Simulation summary

monoclinic (P21/c) HfO2 with Lu on 6.25% of the cation sites and Nb on 6.25% of the cation sites (stress-free, one quasi-random Hf28Lu2Nb2O64 cell) was studied in r2SCAN+rVV10, where its average AIM (Bader) charge of Lu equals 2.21 e, its average AIM (Bader) charge of Hf equals 2.72 e, its average AIM (Bader) charge of Nb equals 2.88 e and its average AIM (Bader) charge of O equals -1.35 e.
tetragonal (P42/nmc) ZrO2 with Lu on 6.25% of the cation sites and Ta on 6.25% of the cation sites (stress-free, one quasi-random Zr28Lu2Ta2O64 cell) was studied in r2SCAN+rVV10, where its average AIM (Bader) charge of Lu equals 2.24 e, its average AIM (Bader) charge of Zr equals 2.70 e, its average AIM (Bader) charge of Ta equals 3.01 e and its average AIM (Bader) charge of O equals -1.34 e.
Hf₀.₅Zr₀.₅O₂ (polar orthorhombic, No. 29) doped with Lu and Ta on 6.25% and 6.25% of the cation sites respectively (stress-free, one quasi-random Hf14Zr14Lu2Ta2O64 cell) was studied in r2SCAN+rVV10, where its average AIM (Bader) charge of Lu equals 2.22 e, its average AIM (Bader) charge of Hf equals 2.73 e, its average AIM (Bader) charge of Zr equals 2.69 e, its average AIM (Bader) charge of Ta equals 3.04 e and its average AIM (Bader) charge of O equals -1.35 e.
Within r2SCAN+rVV10, ZrO₂ in the antipolar Pbca structure, dual-substituted on the cation sublattice with 12.5% Lu and 12.5% Ta (stress-free, one quasi-random Zr24Lu4Ta4O64 cell) is found to have an average AIM (Bader) charge of Lu of 2.22 e, an average AIM (Bader) charge of Zr of 2.69 e, an average AIM (Bader) charge of Ta of 3.04 e and an average AIM (Bader) charge of O of -1.34 e.